Calculated properties

compound	space group	case	functional	average nearest-neighbor distance [Å]	slab thickness d between the centres of the outermost atoms [Å]	minimum atomic pair distance r_min [Å]
(1 0 0)-oriented BiPd8Pt2 surface	C2/m	d_slab = 6.9 Å	DFT-r2SCAN	2.687	5.853	2.650